Calculated properties

first transition state in the aqueous cleavage of the Si-Si bond of SiH(SiH3)2-SiH3 (a cluster model of silicon) by OH⁻, 3 further explicit waters, etchant at 1 mol/L, associative path; at this point: Si-O forms by B3LYP-D4/C-PCM => Si–Si distance to the leaving group 2.341 Å, unsigned wavenumber of the imaginary mode 88 cm^-1, r(Si–O, forming) 2.168 Å, angle between the forming bond and the leaving-group bond 84 deg
intermediate in the aqueous cleavage of the Si-Si bond of Si(SiH3)F2-SiH3 (a cluster model of silicon) by HF, 2 further explicit waters, etchant at 1 mol/L, associative path; at this point: adduct by B3LYP-D4/C-PCM => Si–Si distance to the leaving group 2.350 Å
second transition state in the aqueous cleavage of the Si-Si bond of Si(SiH3)2(OH)-SiH3 (a cluster model of silicon) by HF with HCl, 3 further explicit waters, etchant at 1 mol/L, its parts already together, associative path; at this point: Si-Si breaks and 2 H transfers by B3LYP-D4/C-PCM => Si–Si distance to the leaving group 3.575 Å, unsigned wavenumber of the imaginary mode 60 cm^-1
intermediate in the aqueous cleavage of the Si-Si bond of SiH2(OH)-SiH2BH3⁻ (a cluster model of boron-doped silicon) by HF2⁻, 3 further explicit waters, etchant at 1 mol/L, associative path; at this point: adduct by B3LYP-D4/C-PCM (remark: continuum solvation is poor at so high a charge) => Si–Si distance to the leaving group 2.355 Å, Si-F bond length (entering group) 1.920 Å, bond angle between the newly attached and departing groups 92 deg
the second transition state in the aqueous cleavage of the Si-Si bond of Si(SiH3)2(OH)-SiH3 (a cluster model of silicon) by water (helped by ethylenediamine), 3 further explicit waters, etchant at 1 mol/L, associative path; at this point: Si-Si breaks and H transfer by B3LYP-D4/C-PCM => Si–Si distance to the leaving group 2.612 Å, unsigned wavenumber of the imaginary mode 916 cm^-1
third transition state in the aqueous cleavage of the Si-Si bond of SiF2-Si on an edge of a ten-atom cage cut from silicon and capped with H, as on a (100) face (a cluster model of silicon) by OH⁻, 3 further explicit waters, etchant at 1 mol/L, associative path; at this point: H transfer by B3LYP-D4/C-PCM => Si–Si distance to the leaving group 4.159 Å, unsigned wavenumber of the imaginary mode 714 cm^-1
the first transition state in the aqueous cleavage of the Si-Si bond of Si(OH)3-SiH3 (a cluster model of silicon) by water, 4 further explicit waters, in pure water, associative path; at this point: Si-O forms by B3LYP-D4/C-PCM => Si–Si distance to the leaving group 2.340 Å, unsigned wavenumber of the imaginary mode 90 cm^-1, r(Si–O, forming) 2.238 Å, angle between the forming bond and the leaving-group bond 79 deg
intermediate in the aqueous cleavage of the Si-Si bond of SiH(OH)-SiH2 in the ring SiH(OH)(SiH2)4 (a cluster model of amorphous silicon) by water, 3 further explicit waters, in pure water, direct path with no adduct; at this point: with the bond broken and a new group on the center by B3LYP-D4/C-PCM => Si–Si distance to the leaving group 4.280 Å
first intermediate in the aqueous cleavage of the Si-Si bond of Si(OH)-Si across the dimer of a nine-atom cage cut from Si(100) and capped with H (a cluster model of silicon) by F⁻, 3 further explicit waters, etchant at 1 mol/L, associative path; at this point: adduct by B3LYP-D4/C-PCM => Si–Si distance to the leaving group 2.387 Å, Si-F bond length (entering group) 1.842 Å, bond angle between the newly attached and departing groups 87 deg
third transition state in the aqueous cleavage of the Si-Si bond of SiH(OH)-Si on an edge of a ten-atom cage cut from silicon and capped with H, as on a (100) face (a cluster model of silicon) by F⁻, 3 further explicit waters, etchant at 1 mol/L, associative path; at this point: H transfer by B3LYP-D4/C-PCM => Si–Si distance to the leaving group 4.169 Å, unsigned wavenumber of the imaginary mode 1067 cm^-1
first transition state in the aqueous cleavage of the Si-Si bond of SiH2(SiH3)-SiH3 (a cluster model of silicon) by OH⁻, 3 further explicit waters, etchant at 1 mol/L, associative path; at this point: Si-O forms by B3LYP-D4/C-PCM => Si–Si distance to the leaving group 2.340 Å, unsigned wavenumber of the imaginary mode 97 cm^-1, r(Si–O, forming) 2.232 Å, angle between the forming bond and the leaving-group bond 83 deg
silyl-transfer reaction SiHCl3 + Si2Cl6 → SiHCl2SiCl3 + SiCl4 in the gas phase by ωB97X-D3(BJ) => Si-Si distance (new bond in the first product) 2.31 Å, Si-Si Mayer bond order (new bond in the first product) 0.90, reaction-centre Si charge in the first product by Hirshfeld partitioning 0.25 e, newly formed Si–Cl bond distance in product 2 2.02 Å, Mayer bond order (MBO) of the newly formed Si–Cl bond in the second product 1.25, Hirshfeld charge on Si in the second product 0.34 e
the first transition state in the aqueous cleavage of the Si-Si bond of Si(OH)3-SiH3 (a cluster model of silicon) by HF2⁻ with NH4⁺, 3 further explicit waters, etchant at 1 mol/L, its parts already together, associative path; at this point: Si-F forms by B3LYP-D4/C-PCM => Si–Si distance to the leaving group 2.334 Å, unsigned wavenumber of the imaginary mode 105 cm^-1, r(Si–F, forming) 2.198 Å, angle between the forming bond and the leaving-group bond 78 deg
first intermediate in the aqueous cleavage of the Si-Si bond of Si(OH)-Si under the dimer of a nine-atom cage cut from Si(100) and capped with H (a cluster model of silicon) by F⁻, 3 further explicit waters, etchant at 1 mol/L, associative path; at this point: adduct by B3LYP-D4/C-PCM => Si–Si distance to the leaving group 2.471 Å, Si-F bond length (entering group) 1.843 Å, bond angle between the newly attached and departing groups 176 deg
second intermediate in the aqueous oxidation of the Si-Si bond of SiHF2-SiH3 (a cluster model of silicon) by HO2⁻, 3 further explicit waters, etchant at 1 mol/L, multistep oxidation; at this point: with the bond whole by B3LYP-D4/C-PCM => Si–Si distance to the leaving group 2.359 Å
third intermediate in the aqueous cleavage of the Si-Si bond of SiH3-SiH3 (a cluster model of silicon) by F⁻, 3 further explicit waters, etchant at 1 mol/L, associative path; at this point: with the bond broken and a new group on the center by B3LYP-D4/C-PCM => Si–Si distance to the leaving group 4.383 Å
the second transition state in the aqueous cleavage of the Si-Si bond of SiH3-SiH3 (a cluster model of silicon) by water (helped by F⁻), 3 further explicit waters, etchant at 1 mol/L, direct path with no adduct; at this point: 3 H transfers by B3LYP-D4/C-PCM => Si–Si distance to the leaving group 4.087 Å, unsigned wavenumber of the imaginary mode 948 cm^-1
intermediate of the gas-phase oxidative addition RhCp + Si2H6 → Rh(SiH3)2Cp, total spin 1, having the pre-existing bonds as well as the new ones by ωB97X-D3(BJ) => length of the silicon–silicon bond that breaks during the reaction 2.30 Å, Mayer BO for the Si-Si bond that undergoes cleavage 0.92, Rh-Si internuclear distance for the bond formed in going from reactants to products 2.50 Å, Rh-Si Mayer bond order (bond formed by the reaction) 0.47
the third transition state in the aqueous cleavage of the Si-Si bond of Si(OH)-Si under the dimer of a nine-atom cage cut from Si(100) and capped with H (a cluster model of silicon) by HF2⁻, 3 further explicit waters, etchant at 1 mol/L, associative path; at this point: 3 H transfers by B3LYP-D4/C-PCM => Si–Si distance to the leaving group 3.916 Å, unsigned wavenumber of the imaginary mode 989 cm^-1
the third transition state in the aqueous cleavage of the Si-Si bond of Si(OH)3-SiH3 (a cluster model of silicon) by NH2O⁻, 3 further explicit waters, etchant at 1 mol/L, associative path; at this point: H transfer by B3LYP-D4/C-PCM => Si–Si distance to the leaving group 4.074 Å, unsigned wavenumber of the imaginary mode 893 cm^-1
the first transition state in the aqueous cleavage of the Si-Si bond of Si(SiH3)2(OH)-SiH3 (a cluster model of silicon) by OH⁻ with N(CH3)4⁺, 3 further explicit waters, etchant at 1 mol/L, its parts already together, associative path; at this point: Si-O forms by B3LYP-D4/C-PCM => Si–Si distance to the leaving group 2.378 Å, unsigned wavenumber of the imaginary mode 77 cm^-1, r(Si–O, forming) 2.487 Å, angle between the forming bond and the leaving-group bond 179 deg
first transition state in the aqueous cleavage of the Si-Si bond of SiH(OH)-Si on an edge of a ten-atom cage cut from silicon and capped with H, as on a (100) face (a cluster model of silicon) by OH⁻, 3 further explicit waters, etchant at 1 mol/L, associative path; at this point: Si-O forms and H transfer by B3LYP-D4/C-PCM => Si–Si distance to the leaving group 2.343 Å, unsigned wavenumber of the imaginary mode 93 cm^-1, r(Si–O, forming) 2.573 Å, angle between the forming bond and the leaving-group bond 84 deg
transition state in the aqueous cleavage of the Si-Si bond of SiH2(SiH3)-SiH3 (a cluster model of silicon) by HF, 3 further explicit waters, etchant at 1 mol/L, direct path with no adduct; at this point: Si-F forms, Si-Si breaks and 3 H transfers by B3LYP-D4/C-PCM => Si–Si distance to the leaving group 3.278 Å, unsigned wavenumber of the imaginary mode 547 cm^-1, r(Si–F, forming) 1.660 Å, angle between the forming bond and the leaving-group bond 165 deg
first intermediate in the aqueous cleavage of the Si-Si bond of SiH2-Si on an edge of a ten-atom cage cut from silicon and capped with H, as on a (100) face (a cluster model of silicon) by HF2⁻, 3 further explicit waters, etchant at 1 mol/L, associative path; at this point: adduct by B3LYP-D4/C-PCM => Si–Si distance to the leaving group 2.500 Å, Si-F bond length (entering group) 1.863 Å, bond angle between the newly attached and departing groups 173 deg
first intermediate in the aqueous oxidation of the Si-Si bond of Si(OH)-Si at a corner of a ten-atom cage cut from silicon and capped with H, as on a (111) face (a cluster model of silicon) by H2O2, 3 further explicit waters, etchant at 1 mol/L, multistep oxidation; at this point: adduct by B3LYP-D4/C-PCM => Si–Si distance to the leaving group 2.369 Å
first transition state in the aqueous cleavage of the Si-Si bond of Si(OSiH3)(SiH3)2-SiH3 (a cluster model of silicon under its native oxide) by F⁻, 3 further explicit waters, etchant at 1 mol/L, associative path; at this point: Si-F forms by B3LYP-D4/C-PCM => Si–Si distance to the leaving group 2.347 Å, unsigned wavenumber of the imaginary mode 78 cm^-1, r(Si–F, forming) 2.211 Å, angle between the forming bond and the leaving-group bond 81 deg
the transition state in the aqueous oxidation of the Si-Si bond of SiH2-Si on an edge of a ten-atom cage cut from silicon and capped with H, as on a (100) face (a cluster model of silicon) by peracetic acid, 3 further explicit waters, etchant at 1 mol/L, one-step oxidation; at this point: 2 Si-O bonds form, Si-Si breaks, O-O breaks and H transfer by B3LYP-D4/C-PCM => Si–Si distance to the leaving group 2.458 Å, unsigned wavenumber of the imaginary mode 510 cm^-1, r(Si–O, forming) 1.821 Å, angle between the forming bond and the leaving-group bond 71 deg
second intermediate in the aqueous cleavage of the Si-Si bond of SiH(OSiH3)(SiH3)-SiH3 (a cluster model of silicon's native oxide) by F⁻, 3 further explicit waters, etchant at 1 mol/L, associative path; at this point: with the bond broken and a new group on the center by B3LYP-D4/C-PCM => Si–Si distance to the leaving group 5.479 Å, Si-F bond length (entering group) 1.650 Å, bond angle between the newly attached and departing groups 157 deg
second transition state in the aqueous cleavage of the Si-Si bond of Si(OH)-Si at a corner of a ten-atom cage cut from silicon and capped with H, as on a (111) face (a cluster model of silicon) by OH⁻, 3 further explicit waters, etchant at 1 mol/L, direct path with no adduct; at this point: H transfer by B3LYP-D4/C-PCM => Si–Si distance to the leaving group 4.151 Å, unsigned wavenumber of the imaginary mode 959 cm^-1
first transition state in the aqueous cleavage of the Si-Si bond of Si(SiH3)F2-SiH3 (a cluster model of silicon) by water (helped by HF), 3 further explicit waters, etchant at 1 mol/L, associative path; at this point: Si-O forms and H transfer by B3LYP-D4/C-PCM => Si–Si distance to the leaving group 2.351 Å, unsigned wavenumber of the imaginary mode 339 cm^-1, r(Si–O, forming) 2.117 Å, angle between the forming bond and the leaving-group bond 86 deg
gas-phase silylation Ni(acac)2 + Si2H6 → Ni(SiH3)(acac) + SiH3OC(CH3)(CHC(CH3)(O)), acac: acetylacetonate by ωB97X-D3(BJ) => d(Si–Si) of the reacting bond in the second reactant 2.33 Å, Mayer bond order for the Si-Si bond of the second reactant that undergoes reaction 0.95, q(Si) (Hirshfeld, reacting atom of reactant 2) 0.2 e
third transition state in the aqueous cleavage of the Si-Si bond of Si(SiH3)2(OH)-SiH3 (a cluster model of silicon) by water (helped by NH3), 3 further explicit waters, etchant at 1 mol/L, associative path; at this point: H transfer by B3LYP-D4/C-PCM => Si–Si distance to the leaving group 4.002 Å, unsigned wavenumber of the imaginary mode 1003 cm^-1